Calculated properties

Compound  Case  Theory  Remark  Result
amorphous Si$_3$N$_4$ film surface with NH$_2$ and NH site densities of 4.3 and 4.3 nm⁻², respectively  reaction C5HF6O2* + H2O → Hhfac + OH* at a full inhibitor layer of hexafluoroacetylacetone (enol) (bound by Hhfac + NH2* → C5HO2F6* + NH3; 1.7 per nm²), lateral cell area 1.16 nm², under 10 Pa of gas  transition-state theory on r2SCAN+rVV10  this method missed its lab check on layers' densities and losses; its edge-sharing tetrahedra may be unusually reactive; one patch of a glass that a learned potential made; the slab has a lower form  Arrhenius activation energy of the reaction from the adsorbed state (250 °C) 1.10 eV; log10 of the prefactor of the reaction from the adsorbed state in s⁻¹ (250 °C) 10.4; log10 of the rate constant of the reaction from the adsorbed state in s⁻¹ (250 °C) -0.1; log10 of the reverse rate constant in s⁻¹ (250 °C) -2.8; Arrhenius activation energy of desorption of the gaseous product (250 °C) 0.78 eV; log10 of the prefactor of desorption of the gaseous product in s⁻¹ (250 °C) 17.2
amorphous HfO$_2$ film surface with an areal OH density of 6.7/nm²  reaction O-H* + SiPh(OMe)3 → O-SiPh(OMe)2* + MeOH (SiPh(OMe)3 = trimethoxy(phenyl)silane), lateral cell area 1.19 nm², under 10 Pa of gas  transition-state theory on rev-vdW-DF2//r2SCAN+rVV10  this method missed its lab check on sticking probabilities; includes a surface proton's move; one patch of a glass that a learned potential made; the saddle covers only part of the step  Arrhenius activation energy of the reaction from the adsorbed state (250 °C) 0.63 eV; log10 of the rate constant of the reaction from the adsorbed state in s⁻¹ (250 °C) 7.0
bare Cu(111) slab  reaction RuO4 → RuO3* + O* at a full inhibitor layer of butylphosphonic acid (bound by BuPO3H2 → PC4H10O3* + ½ H2; 5.4 per nm²), less one molecule per cell,, lateral cell area 1.48 nm², under 10 Pa of gas  transition-state theory on rev-vdW-DF2//r2SCAN+rVV10  not checked against measurements; from a constrained structure, not a true saddle; the adsorbed precursor is ionized, so this holds only at about one per cell; the inhibitors move aside, over an unknown barrier; the reference layer relaxed to a lower form; the top may be a constrained point on the way into the layer; with estimated vibrations  Arrhenius activation energy of the reaction from the adsorbed state (250 °C) 0.85 eV; log10 of the rate constant of the reaction from the adsorbed state in s⁻¹ (250 °C) 3.9; log10 of the forward rate per site in s⁻¹, ignoring the reverse reaction (250 °C) -2.3
bare W(110) slab  reaction Mo(NtBu)2(NMe2)2 → Mo(NtBu)2(NMe2)* + NMe2* (Mo(NtBu)2(NMe2)2 = bis(tert-butylimido)bis(dimethylamido)molybdenum) at a full inhibitor layer of acetic acid (bound by AcOH → C2H3O2* + ½ H2; 7.4 per nm²), lateral cell area 1.48 nm², under 10 Pa of gas  transition-state theory on r2SCAN+rVV10  not checked against measurements; from a constrained structure, not a true saddle; the inhibitors move aside, over an unknown barrier; with estimated vibrations  Arrhenius activation energy of the reaction from the adsorbed state (250 °C) 7.14 eV; log10 of the prefactor of the reaction from the adsorbed state in s⁻¹ (250 °C) 9.3; log10 of the rate constant of the reaction from the adsorbed state in s⁻¹ (250 °C) -59.5; log10 of the reaction probability per collision (250 °C) -73.7
amorphous SiO2 with 4.1 OH per nm²  reaction O-H* + Ru(tmm)(CO)3 → O-Ru(CO)3(tmm·H)* (Ru(tmm)(CO)3 = tricarbonyl(trimethylenemethane)ruthenium) at a full inhibitor layer of 2,2,6,6-tetramethyl-3,5-heptanedione (enol) (bound by Hthd + OH* → C11H19O2* + H2O; 1.4 per nm²), 1.45 nm² cell, gas at 10 Pa  transition-state theory on ωB97M-V//r2SCAN+rVV10  not checked against measurements; an unconfirmed saddle; one patch of a glass that a learned potential made; the reference layer relaxed to a lower form; the slab has a lower form; with estimated vibrations  Arrhenius activation energy of the reaction from the adsorbed state (250 °C) 1.84 eV; log10 of the rate constant of the reaction from the adsorbed state in s⁻¹ (250 °C) -5.8; log10 of the reverse rate constant in s⁻¹ (250 °C) 4.1; log10 of the forward rate per site in s⁻¹, ignoring the reverse reaction (250 °C) -14.6
amorphous Al$_2$O$_3$ film surface with an areal OH density of 7.2/nm²  reaction C2H3O2* + H2O → AcOH + OH* at a full inhibitor layer of acetic acid (bound by AcOH + OH* → C2H3O2* + H2O; 5.4 per nm²), lateral cell area 1.11 nm², under 10 Pa of gas  transition-state theory on ωB97M-V//r2SCAN+rVV10  r2SCAN+rVV10 missed its lab check on layers' densities and losses; a higher saddle may lie on the way; one patch of a glass that a learned potential made; the slab has a lower form; the top comes before the co-reactant splits; with estimated vibrations  Arrhenius activation energy of the reaction from the adsorbed state (250 °C) 1.43 eV; log10 of the rate constant of the reaction from the adsorbed state in s⁻¹ (250 °C) -0.6; log10 of the reverse rate constant in s⁻¹ (250 °C) 12.2; log10 of the reaction probability per collision (250 °C) -9.9
bare Mo(110)  reaction Mo(NtBu)2(NMe2)2 → Mo(NtBu)2(NMe2)* + NMe2* (Mo(NtBu)2(NMe2)2 = bis(tert-butylimido)bis(dimethylamido)molybdenum) at a full inhibitor layer of trimethoxy(propyl)silane (bound by Si(nPr)(OMe)3 → SiC5H13O2* + CH2O* + ½ H2; 2.0 per nm²), 1.54 nm² cell, gas at 10 Pa  transition-state theory on rev-vdW-DF2//r2SCAN+rVV10  not checked against measurements; the inhibitors move aside, over an unknown barrier; with estimated vibrations  Arrhenius activation energy of the reaction from the adsorbed state (250 °C) 2.65 eV; log10 of the rate constant of the reaction from the adsorbed state in s⁻¹ (250 °C) -17.0; log10 of the forward rate per site in s⁻¹, ignoring the reverse reaction (250 °C) -26.3
bare Ru(0001) slab  reaction Hf(NMe2)4 → C8H23HfN4* + H* (by C-H scission; Hf(NMe2)4 = tetrakis(dimethylamido)hafnium) at a full inhibitor layer of 2,2,6,6-tetramethyl-3,5-heptanedione (enol) (bound by Hthd → C11H19O2* + ½ H2; 1.9 per nm²), lateral cell area 1.57 nm², under 10 Pa of gas  transition-state theory on optB88-vdW//r2SCAN+rVV10  not checked against measurements; with estimated vibrations  Arrhenius activation energy of the reaction from the adsorbed state (250 °C) 1.43 eV; log10 of the rate constant of the reaction from the adsorbed state in s⁻¹ (250 °C) -5.1; log10 of the reaction probability per collision (250 °C) -16.9
clean (001) surface of C54-TiSi$_2$  reaction [C4H9S]* + MoO2Cl2 → Cl* + [C4H9S]MoO2Cl at a full inhibitor layer of butanethiol (bound by BuSH → C4H9S* + H*; 5.1 per nm²), lateral cell area 1.57 nm², under 10 Pa of gas  transition-state theory on optB88-vdW//r2SCAN+rVV10  not checked against measurements; from a constrained structure, not a true saddle; the slab has a lower form; the true top may be higher; with estimated vibrations  Arrhenius activation energy of the reaction from the adsorbed state (400 °C) 1.04 eV; log10 of the rate constant of the reaction from the adsorbed state in s⁻¹ (400 °C) 2.6; log10 of the reaction probability per collision (400 °C) -9.1
amorphous Ta$_2$O$_5$ film surface with an areal OH density of 4.7/nm²  reaction O-H* + Ru(dmbd)(CO)3 → O-Ru(CO)3(dmbd·H)* (Ru(dmbd)(CO)3 = tricarbonyl(2,3-dimethylbutadiene)ruthenium), lateral cell area 1.27 nm², under 10 Pa of gas  transition-state theory on optB88-vdW//r2SCAN+rVV10  r2SCAN+rVV10 missed its lab check on sticking probabilities; a lower path may exist; one patch of a glass that a learned potential made; the slab has a lower form  Arrhenius activation energy of the reaction from the adsorbed state (250 °C) 0.86 eV; log10 of the rate constant of the reaction from the adsorbed state in s⁻¹ (250 °C) 3.6; log10 of the reverse rate constant in s⁻¹ (250 °C) 4.7; log10 of the forward rate per site in s⁻¹, ignoring the reverse reaction (250 °C) 1.1
amorphous TiO$_2$ film surface with an areal OH density of 4.1/nm²  reaction Mo(CO)6 → Mo(CO)5* + CO, lateral cell area 1.46 nm², under 10 Pa of gas  transition-state theory on rev-vdW-DF2//r2SCAN+rVV10  this method missed its lab check on sticking probabilities; one patch of a glass that a learned potential made  Arrhenius activation energy of the reaction from the adsorbed state (250 °C) 1.28 eV; log10 of the rate constant of the reaction from the adsorbed state in s⁻¹ (250 °C) 0.4; log10 of the reverse rate constant in s⁻¹ (250 °C) 7.0; log10 of the reaction probability per collision (250 °C) -12.4
Cu2O(100) with 5.6 bridging OH per nm² (a model of copper's native oxide)  reaction O-H* + Hf(NMe2)4 → O-Hf(NMe2)3* + HNMe2 (Hf(NMe2)4 = tetrakis(dimethylamido)hafnium) at a full inhibitor layer of bis(dimethylamino)dimethylsilane (bound by SiMe2(NMe2)2 + H* → SiC4H12N* + C2H7N; 1.4 per nm²), less one molecule per cell,, 1.43 nm² cell, gas at 10 Pa  transition-state theory on rev-vdW-DF2//r2SCAN+rVV10  not checked against measurements; an unconfirmed saddle; with estimated vibrations  Arrhenius activation energy of the reaction from the adsorbed state (250 °C) 0.14 eV; log10 of the rate constant of the reaction from the adsorbed state in s⁻¹ (250 °C) 11.8; log10 of the reverse rate constant in s⁻¹ (250 °C) 4.9; log10 of the reaction probability per collision (250 °C) -0.3